Simulation summary

| Compound | Symmetry | Case | Functional | Remark | Result |
|---|---|---|---|---|---|
| Fe_6 cluster adsorbed on a freestanding MoS2 monolayer with a top-side S vacancy concentration of 1/16 | - | putative global minimum, unreacted with the surface | GGA-PBEsol | the same calculation in r2SCAN+rVV10 missed its lab check | formation energy per atom with respect to bulk metal 1.46 eV; per-atom atomisation energy of the adsorbed cluster into gas-phase atoms, leaving the clean slab 4.19 eV |
| ZrC | Fm-3m | Ir on C's site | RPBE on r2SCAN geometries | not checked against measurements | solution energy of Ir relative to bulk Ir and diamond 4.79 eV |
| β-Si3N4(0001) with 6.0 OH and 6.0 NH per nm² | - | C atom (in C11H24N3Zr; bonded to H, 2 C and Zr; one of 5 alike) of reacted ZrCp(NMe2)3 (turned into C11H24N3Zr (with H from the slab, on O)), coverage 0.67 per nm² | r2SCAN ΔSCF on r2SCAN+rVV10 geometries | its lab check passed, but had no case like this; the surface is metastable, as it has a lower form; other products may be lower | C 1s binding energy (referenced to the vacuum level of the adsorbate-free surface, calibrated to one measured line) 289.80 eV |
| (10-10) face of AlN whose topmost Al atoms each carry one NH2 and whose topmost N atoms each carry one H | - | band of the N-H stretch of NH bonded to three Al (one mode per cell) at the reacting site before the step N-H* + N-Hf(NH2)3* → (N)2Hf(NH2)2* + NH3 (earlier: HfCl4 binds at N-H and loses Cl as HCl, then NH3 replaces the grafted group's Cl with NH2, releasing HCl (three times)), 0.9 nm² surface cell | GGA-PBEsol | not checked against measurements; another conformer than in r2SCAN+rVV10 | per-cell infrared absorption intensity for light polarized normal to the surface 2.3 km/mol |